| crystal | case | functional | remark | piezoelectric coefficient d33 [pm/V] | piezoelectric coefficient d31 [pm/V] | piezoelectric coefficient d15 [pm/V] | piezoelectric strain coefficient d33,f of a laterally clamped film, along c [pm/V] |
|---|---|---|---|---|---|---|---|
| wurtzite GaN with Zn on 4.17% of the cation sites and O on 4.17% of the anion sites | stress-free, one quasi-random Ga46Zn2N46O2 cell, single domain | r2SCAN+rVV10 | this method missed its lab check | 2.8 | -1.5 | -3.4 | 2.06 |
| Y-doped wurtzite AlN with Y on 8.33% of cation sites, confined to alternate (0001) planes | Al44Y4N48 supercell, zero stress, monodomain | r2SCAN meta-GGA | the same calculation in r2SCAN+rVV10 missed its lab check | 6.2 | -2.6 | -3.3 | 4.54 |
| wurtzite AlN with Mg on 16.7% of the cation sites and Hf on 16.7% of the cation sites | stress-free, one quasi-random Al32Mg8Hf8N48 cell, single domain | DFT (PBEsol) | the same calculation in r2SCAN+rVV10 missed its lab check | 20.0 | -7.2 | -3.3 | 11.72 |
| Ga0.75Sc0.25N (wurtzite), Gd content 12.5% of cation sites | zero pressure, one Ga30Sc12Gd6N48 SQS, single-domain state | DFT (PBEsol) | the same calculation in r2SCAN+rVV10 missed its lab check | 21.0 | -8.1 | -3.7 | 11.16 |
| wurtzite GaN with Zn on 8.33% of the cation sites and Si on 8.33% of the cation sites | stress-free, one quasi-random Ga40Zn4Si4N48 cell, single domain | DFT (PBEsol) | the same calculation in r2SCAN+rVV10 missed its lab check | 2.7 | -1.5 | -3.2 | 1.91 |
| wurtzite GaN co-doped with Mg (25% of cation sites) and Hf (25% of cation sites) | zero pressure, one Ga24Mg12Hf12N48 SQS, single-domain state | DFT-LDA | the same calculation in r2SCAN+rVV10 missed its lab check | 31.3 | -10.9 | -3.8 | 15.89 |
| wurtzite AlN with B on 16.7% of the cation sites, with the dopants filling whole columns along c | stress-free, Al40B8N48 cell, single domain | HSE06 hybrid DFT | the same calculation in r2SCAN+rVV10 missed its lab check | 5.2 | -2.0 | -1.5 | 3.89 |
| wurtzite GaN with In on 8.33% of the cation sites | stress-free, one quasi-random Ga44In4N48 cell, single domain | r2SCAN+rVV10 | this method missed its lab check | 3.0 | -1.6 | -3.6 | 2.21 |